Calculations on the BaSi2 (010) surface (C2/m) (6.3 Å thick layer) with DFT (r2SCAN) yield an ionization energy of 2.61 eV.

Calculations on the ordered Ge0.75Si0.25 (010) surface (Pmm2) (19.5 Å film with H-terminated surfaces) with HSE12s yield an ionization energy of 4.47 eV.

With hybrid DFT (HSE06), we obtain for the Ca6SeTe5 (010) surface (C2/m) (19.8 Å thick layer) an ionization energy of 4.86 eV.

Calculations on the (010) surface of K2HSBr (P21/m) (7.2 Å film) with HSE12s yield an ionization energy of 5.52 eV.

Calculations on the ordered Cd0.6Zn0.4Se0.4Te0.6 (010) surface (Imm2) (8.7 Å thick layer) with DFT (r2SCAN) yield an ionization energy of 5.42 eV.

Calculations on the K2PdS2 (010) surface (Cmc21) (5.7 Å thick layer) with DFT (PBEsol) yield an ionization energy of 2.80 eV.

With DFT (r2SCAN), we obtain for the Pb3SnS2Se2 (110) surface (P4/mmm) (11.9 Å thick layer) an ionization energy of 4.49 eV.

Calculations on the Mg6S5Se (010) surface (C2/m) (11.1 Å thick layer) with DFT (LDA) yield an ionization energy of 5.40 eV.

Calculations on a (110) film of LiCl (about 12 Å thick) with DFT (LDA) yield an ionization energy of 6.09 eV.

With mBEEF, we obtain for the hexagonal CsVCl3 (11-20) surface (14.4 Å thick layer) (remark: not the ground state) an ionization energy of 3.82 eV.

With MS-B86bl, we obtain for the Cu3O2F2 (010) surface (P21/c) (12.0 Å thick layer) an ionization energy of 5.52 eV.

With DFT (PBEsol), we obtain for the InSnBr3 (10-10) surface (R-3) (8.9 Å thick layer) an ionization energy of 5.48 eV.

With DFT (PBEsol), we obtain for the B2NP (110) surface (Pmc21) (5.0 Å thick layer) an ionization energy of 5.34 eV.

With r2SCAN+rVV10, we obtain for the LiC2HO2 (010) surface (P-1) (4.7 Å thick layer) an ionization energy of 6.49 eV.

With DFT (r2SCAN), we obtain for the ordered Cd0.4Hg0.4Zn0.2S (100) surface (I-4m2) (8.1 Å thick layer) an ionization energy of 5.95 eV.

With r2SCAN+rVV10, we obtain for the (110) surface of Pb2Ti3O8 (C2/m) (10.6 Å film) an ionization energy of 5.70 eV.